At the PBEsol ΔSCF on r²SCAN+rVV10 geometries level, a C atom (in a molecule with no bond to the surface; bonded to 3 H and C; one of 4 alike) of intact adsorbed Zr(NEtMe)4 on α-cristobalite SiO2(101) with 2.4 OSiMe3 and 2.4 OH per nm² (coverage 0.61 per nm²) (remark: not checked against measurements; one of several forms of this termination) shows a core-level C 1s binding-energy shift relative to C bonded to 3 H and C in gaseous Zr(NEtMe)4 of -0.63 eV.
At the HSE06 ΔSCF on r²SCAN+rVV10 geometries level, a C atom (bonded to H, 2 C and Mg; C-C 1.42 Å, C-Mg 2.33 Å; one of 5 alike) of intact adsorbed MgCp2 on bare Ge(100) p(2×2) surface with tilted dimers (0.78 nm⁻² coverage) (remark: not checked against measurements; partly dissociated, with a bond stretched by over 18%) shows a C 1s binding energy shift relative to C bonded to H, 2 C and Mg in gas-phase MgCp2 of -0.75 eV.